At the r²SCAN level, La4S3I (P6_3/mmc) shows a contribution of {0001} to the surface area of the equilibrium crystal shape (ECS) of 41 %. At the r²SCAN level, Nb4AlC3 (P63/mmc) shows a contribution of {0001} to the surface area of the equilibrium crystal shape (ECS) of 17 %.